Within DFT (PBE), a free-standing 2D crystal of Ti2Pt2S4Te3Se (remark: doubtful) is found to have a DOS within ~0.2 eV of EF of 0.258 states/eV per atom.
CuMgAlAs2 (Pmmm) was studied in SevenNet-l3i5 (machine-learned potential), where its formation energy equals -0.01 eV atom⁻¹.
Within PET-OMat-S (machine-learned potential), CuBr (F-43m) (at the lattice parameters of CuCl) is found to have a Hill-averaged shear modulus GH of 2.55 GPa, an isotropic Young's modulus in the Voigt–Reuss–Hill (VRH) scheme of 7.57 GPa, an elastic tensor component C11 of 97.27 GPa, an elastic tensor component C12 of 96.04 GPa, an elastic tensor component C44 of 5.86 GPa and a Poisson's ratio (Hill) of 0.487. Measurements on unstrained CuBr (F-43m) find a C11 of 43.5 GPa, a C12 of 34.9 GPa and a C44 of 14.7 GPa.
ordered Ga1.5Al0.5O3 (Cm) (-3% (001) biaxial strain) was studied in DFT (PBEsol), where its mean atomic volume equals 9.8 Å^3/atom.